Simulation summary

Task: estimate the PBE result for In3Al2BN6 [P31m] (-0.5% uniaxial strain along [0001]).
Answer: lowest q = 0 optical phonon frequency ν_opt (minus sign if imaginary) 137.4 cm^-1